Calculated properties

We ran LDA on r2SCAN+rVV10 geometries on a slab model of the antipolar orthorhombic Pbca ZrO2 (001) surface (free-standing, 6 cation layers) (indexed on a 10.1 × 5.3 × 5.1 Å cell, bare, doped with 2 Al for Zr and 1 O vacancy per 53 Å² cell, dopants in the outermost cation layer) (remark: not checked against measurements) and found that its Al solution energy referenced to α-Al2O3 and m-ZrO2 is 0.176 eV per Al and its vacuum-level step change ΔΔE_vac (doped minus undoped, dopant side minus opposite side) is -0.03 eV.